When a sheet of HfSn2S6 [R-3] (1 layer) is calculated with HSE06@PBE, the ionization energy is 7.44 eV. We ran DFT-PBE on the (11-20) surface of TiSiC2 [R3m] (7.9 Å film) and found that its ionization energy is 3.94 eV. When the trigonal In2AlSb2As(11-20) surface [P3m1, no. 156] (film 8.9 angstroms in thickness) is calculated with DFT-PBEsol, the ionization energy is 4.84 eV. We ran DFT-PBEsol on the (11-20) surface of AuAsTe2 [P3m1] (7.0 Å film) and found that its ionization energy is 4.65 eV. We ran PBE+D3 on the (110) surface of rock-salt NaCl [Fm-3m] (9.9 Å film) and found that its ionization energy is 6.18 eV. When NaCl (Fm-3m) is measured, the ionisation energy is 8.54 eV (photoelectric threshold). When a slab model of the (100) surface of ordered Mg0.8Zn0.2O (~9 Å slab cut parallel to the {211} planes of the cubic parent structure) is calculated with DFT-PBEsol, the ionization energy is 4.41 eV. When the monoclinic ZrO2(001) surface (film 8.0 angstroms in thickness) is calculated with DFT-r2SCAN (remark: doubtful: the cells may differ in a second way, such as a distortion that only some of them made, so their differences needn't come from the stated change), the ionization energy is 7.42 eV. When a two-dimensional crystal of ordered Hf0.75Ti0.25S2 is calculated with DFT-HSE06, the ionization energy is 6.83 eV. We ran PW91 on a two-dimensional crystal of AlF3 and found that its ionization energy is 10.77 eV. When the monoclinic Al2Se3(010) surface [Cc, no. 9] (film 13.4 angstroms in thickness) is calculated with PBE0@PBE, the ionization energy is 7.06 eV. When the orthorhombic HfO2(100) surface [Pca21, no. 29] (film 5.2 angstroms in thickness) is calculated with vdW-DF-cx, the ionization energy is 7.33 eV. We ran DFT-PBE on the monoclinic Mg2ZnSi3N6(010) surface [Cm, no. 8] (film 13.8 angstroms in thickness) and found that its ionization energy is 4.53 eV. We ran PBE+D3(BJ) on a two-dimensional crystal of rhombohedral ScAsSe2Te [R3m, no. 160] (3L) (remark: doubtful) and found that its ionization energy is 6.22 eV. We ran vdW-DF-cx on a two-dimensional crystal of rhombohedral GeBi2Te4 [R-3m, no. 166] (1L nanosheet) and found that its ionization energy is 5.35 eV. When the (100) surface of stishovite (SiO2) [P42/mnm] (10.6 Å film) is calculated with DFT-PBE, the ionization energy is 8.58 eV. In experiments on SiO2 (amorphous), the ionisation energy is 9.4 eV. We ran DFT (LDA) on the (110) surface of thorite (ThSiO4) (film 7.6 angstroms in thickness) and found that its ionization energy is 7.27 eV.